Calculated properties

| Formula | Case | Functional | Orientationally averaged static dielectric constant, clamped cell | Static dielectric constant along the long a axis at fixed strain | b-axis static k value at fixed strain | εcc(0) at fixed strain, c being the polar axis |
|---|---|---|---|---|---|---|
| vacancy-compensated Mg-doped Pca2₁ Hf0.5Zr0.5O2, Mg on 3.12% of cation sites and vacancies on 1.56% of O sites | stress-free, Zr16Hf15MgO63 SQS supercell, one configuration | DFT-HSE06 | 22.7 | 19.5 | 24.0 | 24.4 |